Calculated properties

compound; system; functional; remark; average a-axis polar displacement of magnesium atoms [Å]; polar displacement parallel to b averaged over magnesium sites [Å]; average polar displacement of Mg along c [Å]; ionic polarisation (point-charge model, formal valences) [μC/cm²]
16-formula-unit rock-salt MgO supercell with 2 B_Mg and 2 N_O; lowest arrangement found, stress-free, space group Cc, pseudocubic axes a ≤ b ≤ c; LDA; "not checked against measurements; the rock-salt cell is probably only metastable; includes local shifts around the defects"; 0.060; 0.000; 0.066; 37.2